Simulation summary

According to r2SCAN meta-GGA, interstitial B at the Σ3 (112)[1-10] symmetric tilt grain boundary in L12 Al3Sc (solute coverage 0.61 atoms/nm²) (remark: not checked against measurements) has a segregation energy from the same sort of site in bulk Al3Sc (negative if bound) (most stable site) of -1.20 eV.